DFT results

When ZnBeS2 (Pna21) is calculated with DFT-r2SCAN (remark: signs depend on the cell's orientation), the ionic part of the EO coefficient r33 is -0.25 pm/V, the ionic part of the EO coefficient r23 is -0.04 pm/V, the ionic part of the EO coefficient r42 is 0.01 pm/V, the ionic part of the EO coefficient r51 is -0.02 pm/V and the ionic part of the EO coefficient r13 is 0.09 pm/V.